DFT results

Formula	Space group	System	Theory	Remark	S–Si interatomic distance (4 closest Si neighbours) [Å]
diamond cubic Si	Fd-3m	S on Si's site, neutral	GGA-PBEsol	rough, as its electronic state depends on the k-points	2.45